hydrogen interstitial (H_i) in the vicinity of the SiO2–4H-SiC(11-20) interface, 1.5 Å into the 4H-SiC from interface 1, bonded to 1 C + 1 Si at charge +1, bonded to 2 Si at charge -1
functional: DFT-HSE06
remark: one site in one model; a metastable level; this method missed its lab check; includes rebonding
vertical level above valence band of 4H-SiC (charge -1 to 0): 0.41 eV
relaxation energy after the vertical transition (charge -1 to 0): 1.40 eV
mass-weighted displacement ΔQ between the charge states (0/-1): 6.9 amu^½ Å